Simulation summary

compound & system & method & remark & infrared intensity I$_{⊥}$ (per cell, field perpendicular to the surface plane) [km/mol] \\
\hline
HfO$_{2}$(-111) (monoclinic, hydroxylated, terminal OH 2.3/nm², bridging OH 2.3/nm²) & band of the symmetric N-C stretch of CH3 bonded to N (mixed with the rock of CH3 bonded to N; one mode per cell) at the reacting site after the step O-H* + SiMe2(NMe2)2 → O-SiMe2(NMe2)* + HNMe2, in-plane cell area of 1.3 nm² & PBEsol & not checked against measurements; the product may have lower forms & 19 \\